Compound & Symmetry & System & Theory & Drude plasma frequency [eV] \\
\hline
α-BW & - & - & r²SCAN, from the optical spectrum & 5.90 \\
MgHfPd & P4/nmm & - & r²SCAN, from the optical spectrum & 5.15 \\
scandium hafnium nitride ScHf₃N₄ & Pm-3m & - & r²SCAN, from the optical spectrum & 8.09 \\
AcCu₂Al₅ intermetallic & Immm & - & r²SCAN, from the optical spectrum & 4.32 \\
Mg₅Ga₆ intermetallic & Cmmm & - & r²SCAN, from the optical spectrum & 6.07 \\
LaMnNP & P4/nmm & - & r²SCAN, from the optical spectrum & 2.15 \\
bismuth manganese oxide BiMn₂O₆ & P-31m & - & r²SCAN, from the optical spectrum & 1.92 \\
VO2(M1) & P21/c & - & r²SCAN, from the optical spectrum & 2.21 \\
Fe₅Ga₃ intermetallic & Cmmm & - & r²SCAN, from the optical spectrum & 5.48 \\
tantalum aluminum carbide Ta₃AlC₄ & Pm-3m & - & r²SCAN, from the optical spectrum & 6.49 \\
yttrium copper silicide Y₃Cu₄Si₄ & Immm & wavelength: 1550, thickness: 10 & r²SCAN, from the optical spectrum & 3.14 \\
Ti₃NbAl₂ intermetallic & P-3m1 & - & r²SCAN+rVV10, from the optical spectrum & 2.91 \\